Calculated properties

H-terminated Si(100)-(2×1), one H per dimer atom, etch step (*Si)2(*SiH)SiCl + HCl(g) → (*Si)2SiCl2 + *SiH2 (HCl breaking the Si-Si dimer bond), surface unit cell of 1.18 nm²
functional: r2SCAN+rVV10
remark: not checked against measurements
reaction energy from the separated reactants to the product: -0.76 eV

clean Ru(0001), AlCl3 adsorbed on a full inhibitor layer of aniline (bound by aniline → C6H6N* + ½ H2; 1.9 per nm²), surface cell area 1.57 nm², p = 10 Pa
functional: transition-state theory on rev-vdW-DF2//r2SCAN+rVV10
remark: not checked against measurements; with estimated vibrations
log10(equilibrium coverage) of the molecularly adsorbed species at 250 °C, as a fraction of sites and with reactions neglected: 0.0

reaction SO2Br2(g) → SO2Br(g) + Br(g)
functional: PBE0-D3(BJ)//ωB97X-D3(BJ)
remark: not checked against measurements
D_0: 1.87 eV

gaseous SiMe3(dmae), name: (2-dimethylaminoethoxy)trimethylsilane
functional: PBE0-D3(BJ)//ωB97X-D3(BJ)
remark: not checked against measurements
IP_vert: 8.12 eV
adiabatic IE: 7.16 eV

Ru(0001)/amorphous HfO2/Ru(0001) stack, Hf atom (bonded to 5 O at 2.09 to 2.15 Å and 2 Ru at 2.86 to 3.27 Å; 2.0 Å from the defect's centre; 2.6 Å into the amorphous HfO2 from the electrode's outer plane) at an O vacancy (2.2 Å into the amorphous HfO2 from the electrode's outer plane) in a stack
functional: r²SCAN
remark: one small model of the interface; the stack has a lower, rebuilt form; includes a wider rearrangement of the stack
q_Bader(Hf) in the ground state: 2.52 e
core-hole-induced increase in on-site electron occupation for bands within about 1 eV of E_F: 0.44

4H-SiC (P63mc, No. 186), substitutional La on the C site (LaC), 4H structure, off-center La_C(h) with charge -1 at 1 × 10²⁰ cm⁻³, phonon scattering by carriers excluded, direction-averaged
functional: r2SCAN + T-matrix and Boltzmann transport
remark: this method missed its lab check on dopants that give free carriers; the defect's scattering is probably a little low
suppression of the phonon thermal conductivity at 300 K: 74 %
excess thermal resistivity at 300 K: 6.5 m K/kW

wz-GaN:Zn,Ta with 4.17% Zn and 2.08% Ta as percentages of all cation sites, fully relaxed Ga45Zn2TaN48 supercell, one special quasi-random structure
functional: r²SCAN
remark: the same calculation in HSE06 missed its lab check
calculated VBM–CBM gap (counting any defect levels): 2.12 eV

wet-etch step in which aqueous HF and H3O⁺ together break the Ge-O bond of the SiGe oxide model Ge(OH)2F-OSiH3, 1 M pre-complexed etchant, +3 explicit H2O, associative route
functional: ωB97M-V/C-PCM//B3LYP-D4
remark: this method missed its lab check
Gibbs energy change ΔG for forming the prereaction complex from the separated reactants at 25 °C: 44.4 kJ mol⁻¹
G_rel of the 1st intermediate (adduct, T = 25 °C, referenced to separated reactants): 31.5 kJ mol⁻¹
ΔG(separated reactants → adduct Int2) at 25 °C: -0.6 kJ mol⁻¹
Gibbs free energy of TS3 (Ge–O bond formation with H transfer) relative to the separated reactants at 25 °C: 33.4 kJ mol⁻¹
Gibbs free energy change for forming the third intermediate (adduct) from the isolated reactants at 25 °C: -5.9 kJ mol⁻¹
ΔG_TS4 relative to the sum of the isolated reactants (transfer of 2 H, T = 25 °C): 6.6 kJ mol⁻¹

Sn_Ta defect 0.8 Å beneath the Si-terminated (10-12) surface of TaSi2, tin relaxes away from the ideal site
functional: r2SCAN+rVV10 on rescaled rev-vdW-DF2 geometries
remark: the same calculation in rev-vdW-DF2 missed its lab check on pure metals
substitutional energy of Sn at the Ta site (reference states: crystalline α-Sn and Ta): 1.80 eV

RuAl (Pm-3m, No. 221), chlorine trapped by the aluminum vacancy, 8 Ru and 6 Al around Cl, counting Al vacancy formation relative to pure Al, Cl supplied by HCl with loss of H2
functional: RPBE on rescaled r2SCAN geometries
remark: not checked against measurements
energy of solution ΔE_sol (ZPE not included): 5.47 eV
solution energy including r2SCAN zero-point energy: 5.45 eV

O-site N dopant in amorphous InGaZnO (In/Ga/Zn = 2/1/3), averaged across sites
functional: HISS
remark: a learned potential made the glass; not checked against measurements, and a related check on crystals missed
(+1/-1) level's depth below the conduction band minimum: 0.99 eV
(+1/-1) level relative to the valence band maximum: 2.12 eV

reaction Al(Me-amd)I2* → Al(Me-amd)I* + I* on Al-terminated θ-CuAl2(001), Me-amd: N,N'-dimethylacetamidinate
functional: rev-vdW-DF2
remark: this method puts whole depositions too far uphill
Δ_rE for separately adsorbed species: -0.10 eV

Al7BN8 (Cm, No. 8), substitutional Y on the Al site (YAl), ordered-alloy cell, site 4b, N coordination number 4, mean interatomic distance to these N atoms 1.90 Å
functional: DD-RSH-CAM
remark: the carriers may be the host's own
(+2/0) level relative to the valence band maximum: 1.92 eV
(+2/0) level's depth below the conduction band minimum: 4.00 eV
(0/-2) level relative to the valence band maximum: 5.00 eV
(0/-2) level's depth below the conduction band minimum: 0.92 eV

amorphous SiO2 with 4.1 OH per 100 Å² of surface, reaction Ru(tmm)(CO)3 → Ru(tmm)(CO)2* + CO (Ru(tmm)(CO)3 = tricarbonyl(trimethylenemethane)ruthenium), surface cell area 1.45 nm², p = 10 Pa
functional: transition-state theory on rev-vdW-DF2//r2SCAN+rVV10
remark: this method missed its lab check on sticking probabilities; one patch of a glass that a learned potential made; the adsorbed and transition states count from slightly different forms of the surface; the saddle may be that of another motion; the slab has a lower form; with estimated vibrations
base-10 logarithm of the per-site net rate in s⁻¹ at 150 °C, assuming no competing reactions: -15.0
base-10 logarithm of the per-site net rate in s⁻¹ at 250 °C, assuming no competing reactions: -12.5
base-10 logarithm of the per-site net rate in s⁻¹ at 350 °C, assuming no competing reactions: -10.7
base-10 logarithm of the per-site net rate in s⁻¹ at 450 °C, assuming no competing reactions: -9.4

clean Si0.5Ge0.5(100)-p(2×2) with buckled dimers and adsorbed B2H6, adsorbed without dissociation, 0.82/nm²
functional: r2SCAN+rVV10
remark: one random arrangement of the alloy
q_ads (Bader, net): -0.04 e
vacuum level shift ΔE_vac due to adsorption: -0.38 eV

V2AlC MAX phase
functional: r2SCAN + Boltzmann transport
remark: this method missed its lab check
phonon-limited electrical resistivity along a at 373 K: 18.8 micro-ohm cm
ρ_ph along the c axis at 373 K: 82.0 micro-ohm cm
direction-averaged phonon-limited resistivity at 373 K: 25.3 micro-ohm cm